Formula & Case & Method & Remark & Adsorption energy, negative when adsorption is favourable [eV] \\
\hline
α-quartz SiO$_{2}$(0001) (9.7 geminal silanols per nm²) with adsorbed TiF$_{4}$ & coverage 0.70 per nm², intact & r2SCAN+rVV10 & this method missed its lab check & -0.92 \\
trisilylamine adsorbed on hydroxylated monoclinic HfO2(-111), with 2.3 terminal OH and 2.3 bridging OH per nm² & coverage 0.76 per nm², intact & RPBE-D3//r2SCAN+rVV10 & not checked against measurements & -0.82 \\
ZrCl$_{4}$/Si(111):CH$_{3}$, with each top-layer Si bonded to a single CH$_{3}$ & coverage 0.87 per nm², intact & HSE06-D3//r2SCAN+rVV10 & not checked against measurements & -0.48 \\
Ta(NMe2)5 adsorbed on fluorinated α-Al2O3(0001), with 15.3 bridging F per nm² & coverage 0.73 per nm², intact & RPBE-D3//r2SCAN+rVV10 & not checked against measurements & -0.66 \\